The (11-20) surface of Hf4GaSnN2 (P-6m2) (6.4 Å film) was studied in r2SCAN, where its mean nearest-neighbour (NN) spacing equals 2.300 angstrom, its distance between the top and bottom atomic planes of the slab equals 5.550 angstrom and its minimum distance between any two atoms equals 2.078 angstrom.
The (001) surface of Pt5Pd4 (Immm) (17.5 Å film) was studied in r2SCAN, where its mean nearest-neighbour (NN) spacing equals 2.737 angstrom, its distance between the top and bottom atomic planes of the slab equals 15.77 angstrom and its minimum distance between any two atoms equals 2.693 angstrom.
A (001) film of LaPdIn2 (about 11 Å thick, with Zn for the outermost In) was studied in PBEsol, where its mean nearest-neighbour (NN) spacing equals 2.771 angstrom, its geometric thickness (center to center of the outermost atoms) equals 9.749 angstrom and its distance from a substituted site to the nearest host atom in the film equals 2.655 angstrom.
Within PBEsol, a (0001)-oriented film of Ba2F6Ni (about 9 Å thick (on the ordered crystal's own axes), with Pb for the outermost Ba) is found to have a mean nearest-neighbour (NN) spacing of 2.108 angstrom, a geometric thickness (center to center of the outermost atoms) of 6.520 angstrom and a distance from a substituted site to the nearest host atom in the film of 2.449 angstrom.
A (11-20) slab of AlCoNiPt (No. 160) (4.0 Å film) was studied in PBEsol, where its mean nearest-neighbour (NN) spacing equals 2.375 angstrom, its distance between the top and bottom atomic planes of the slab equals 2.938 angstrom and its minimum distance between any two atoms equals 2.146 angstrom.
Within PBEsol, the (110) surface of RhNi4 (I4/mmm) (3.6 Å film) is found to have a mean nearest-neighbour (NN) spacing of 2.366 angstrom, a distance between the top and bottom atomic planes of the slab of 1.824 angstrom and a minimum distance between any two atoms of 2.332 angstrom.
Within r2SCAN, a (10-10) slab of Ca3In2Mg3 (No. 189) (13.9 Å film) is found to have a mean nearest-neighbour (NN) spacing of 3.154 angstrom, a distance between the top and bottom atomic planes of the slab of 12.61 angstrom and a minimum distance between any two atoms of 3.056 angstrom.
Within HSE06, the (010) surface of Mg2CdZnO4 (Cm) (6.7 Å film) is found to have a mean nearest-neighbour (NN) spacing of 1.937 angstrom, a distance between the top and bottom atomic planes of the slab of 5.294 angstrom and a minimum distance between any two atoms of 1.875 angstrom.
Within r2SCAN, the (100) surface of Mo3CrC4 (Imm2) (7.1 Å film) is found to have a mean nearest-neighbour (NN) spacing of 2.049 angstrom, a distance between the top and bottom atomic planes of the slab of 5.626 angstrom and a minimum distance between any two atoms of 1.935 angstrom.
Within PBEsol, a (110)-oriented film of ruthenium diboride (RuB2) (about 7 Å thick, with Al for the outermost B) is found to have a mean nearest-neighbour (NN) spacing of 2.018 angstrom, a geometric thickness (center to center of the outermost atoms) of 7.143 angstrom and a distance from a substituted site to the nearest host atom in the film of 2.222 angstrom.
Within rVV10, a sheet of TlGeF2Br (P21/m) (3 layers) is found to have a mean nearest-neighbour (NN) spacing of 2.247 angstrom, a geometric thickness (center to center of the outermost atoms) of 19.55 angstrom and an average layer-to-layer distance of 7.061 angstrom.
The (110) surface of GeTe2 (I-42d) (8.2 Å film) was studied in PBEsol, where its mean nearest-neighbour (NN) spacing equals 2.694 angstrom, its distance between the top and bottom atomic planes of the slab equals 6.358 angstrom and its minimum distance between any two atoms equals 2.671 angstrom.
A (11-20) slab of CHfNbSn (No. 164) (8.2 Å film) was studied in r2SCAN, where its mean nearest-neighbour (NN) spacing equals 2.350 angstrom, its distance between the top and bottom atomic planes of the slab equals 6.759 angstrom and its minimum distance between any two atoms equals 2.074 angstrom.
A (110) slab of La3Zn2 (No. 139) (7.9 Å film) was studied in r2SCAN, where its mean nearest-neighbour (NN) spacing equals 3.139 angstrom, its distance between the top and bottom atomic planes of the slab equals 5.616 angstrom and its minimum distance between any two atoms equals 3.071 angstrom.
A (11-20) slab of HgSTe3Zn3 (No. 156) (4.2 Å film) was studied in r2SCAN, where its mean nearest-neighbour (NN) spacing equals 2.473 angstrom, its distance between the top and bottom atomic planes of the slab equals 3.097 angstrom and its minimum distance between any two atoms equals 2.252 angstrom.
A (11-20) slab of Al4As3P (No. 156) (4.0 Å film) was studied in HSE06, where its mean nearest-neighbour (NN) spacing equals 2.358 angstrom, its distance between the top and bottom atomic planes of the slab equals 2.458 angstrom and its minimum distance between any two atoms equals 2.292 angstrom.